Simulation summary

crystal, space group, case, method, result
AuPd2Sc3, "P4/mmm, tetragonal", -, r²SCAN, density of states within about 0.2 eV of the Fermi energy 0.650 states/eV per atom
TiSe2, P42/mnm, -, HSE, density of states within about 0.2 eV of the Fermi energy 0.051 states/eV per atom
InTi, "Pmma, orthorhombic", lattice parameters set to TiAl values, LDA, density of states within about 0.2 eV of the Fermi energy 0.991 states/eV per atom; mean Fermi speed 2.267 10⁵ m/s
L12 Zn3Ti, -, -, r²SCAN, density of states within about 0.2 eV of the Fermi energy 0.749 states/eV per atom; mean Fermi speed 3.853 10⁵ m/s